ωB97M-V//ωB97X-D3(BJ) run on gas-phase dissociation AlMeCl2⁻ → AlCl2 + CH3⁻ (remark: not checked against measurements) finished: energy change on dissociation at 0 K = 4.30 eV
HSE06-D3(BJ)//r2SCAN+rVV10 run on Si0.5Ge0.5(100)-(2×1), with one H on each dimer atom, etch step (*Ge)2(*SiH)GeH + H2O(g) → (*Ge)(*SiH)GeH(OH) + *GeH (H2O breaking the Ge-Ge back bond), 1.22 nm² cell (remark: r2SCAN+rVV10 missed its lab check on barriers; one random arrangement of the alloy) finished: intrinsic barrier from the adsorbed state = 1.80 eV, apparent activation barrier relative to the separated reactants = 1.58 eV, transition-state energy relative to the final state, ETS − EFS = 0.75 eV, effective barrier, defined as the largest rise from any state to a later state = 1.80 eV